First-principles data

intermetallic LaRuIn4(001) slab [Pmma, no. 51], slab thickness = 14.8 Å by HSE06 hybrid DFT -> electron work function 3.34 eV
intermetallic Ta4Rh, slab cut parallel to the (110) plane, slab thickness ca. 10 Å, Miller indices {310} in the underlying cubic lattice, Nb substitution at the outermost Ta positions by TASK -> electron work function 3.22 eV
Hf2SiAsTe2 [P-4m2], sheet, 1 layer by MVS (remark: doubtful) -> electron work function 4.62 eV
Hf2Co3Al [P63/mmc], (10-10) surface, 13.0 Å film by SG4 -> electron work function 3.82 eV
intermetallic Nb2Ni(101) slab [I4/mcm, no. 140], slab thickness = 11.4 Å by vdW-DF3-opt1 -> electron work function 4.34 eV
ruthenium zinc silicide (RuZn2Si), slab cut parallel to the (10-10) plane, about 10 Å thick, orientation given in the ordered crystal's axes, with iron in place of the outermost ruthenium by DFT-LDA -> electron work function 4.06 eV
holmium manganese silicide (HoMn2Si2) [I4/mmm, no. 139], (100) slab, slab thickness = 3.8 Å by GGA-PBEsol -> electron work function 4.22 eV
intermetallic MgLaAgIn(110) slab [F-43m, no. 216], slab thickness = 10.3 Å by HSE03+SOC -> electron work function 3.54 eV
Mg6In2N [Fm-3m], (111) surface, 15.3 Å film by r2SCAN+D3(BJ)-ATM+SOC -> electron work function 3.96 eV
intermetallic MgScHf(100) slab [P4/nmm, no. 129], slab thickness = 9.5 Å by HSE06 hybrid DFT -> electron work function 3.33 eV
ZrTiNbN3 [I4mm], (110) surface, 6.6 Å film by r2SCAN meta-GGA -> electron work function 2.44 eV
titanium molybdenum carbide (Ti3MoC4) [R-3m, no. 166], (11-20) slab, slab thickness = 6.1 Å by r2SCAN meta-GGA -> electron work function 3.75 eV
lanthanum rhodium silicide (LaRh2Si2) [I4/mmm, no. 139], (100) slab, slab thickness = 8.2 Å by r2SCAN meta-GGA -> electron work function 4.01 eV
intermetallic W3Ag(010) slab [Immm, no. 71], slab thickness = 4.4 Å by GGA-PBEsol -> electron work function 4.50 eV
intermetallic NbRhNi(010) slab [Amm2, no. 38], slab thickness = 7.2 Å by HSEsol -> electron work function 4.30 eV
intermetallic MoCoNi2, slab cut parallel to the (001) plane, ~8 Å slab cut parallel to {0001} of the hexagonal parent structure, with Pt occupying the outermost Co sites by BEEF-vdW -> electron work function 5.41 eV
yttrium copper silicide (Y3Cu4Si2) [C2/m, no. 12], (001) slab, slab thickness = 7.7 Å by r2SCAN+SOC -> electron work function 3.58 eV
Ti2Nb2CN3(110) slab [P4mm, no. 99], slab thickness = 4.3 Å by N12 -> electron work function 2.75 eV
intermetallic Nb2Co7, slab cut parallel to the (001) plane, thickness ≈ 12 Å, Ni substituted for the outermost Co by HSE06 hybrid DFT (remark: doubtful) -> electron work function 4.29 eV
Sb2SeTe2, neutral antisite Te on the Sb sublattice (next to 2 Se and 4 Te) in a sheet, 20-atom host supercell by r2SCAN meta-GGA -> electron work function 4.64 eV
lithium iridium chloride (Li2IrCl6) [R-3, no. 148], nanosheet, 1-layer-thick film by rMS-RPBEl -> electron work function 6.80 eV
intermetallic MnFe2Al3(101) slab [P4/mmm, no. 123], slab thickness = 8.1 Å by r2SCAN meta-GGA (remark: doubtful) -> electron work function 4.18 eV
intermetallic YAgAl(10-10) slab [P-62m, no. 189], slab thickness = 18.6 Å by r2SCAN meta-GGA -> electron work function 3.18 eV
intermetallic AgCu3, slab cut parallel to the (110) plane, slab thickness ca. 8 Å, Miller indices {100} referred to the underlying cubic lattice by r2SCAN meta-GGA (remark: doubtful) -> electron work function 4.40 eV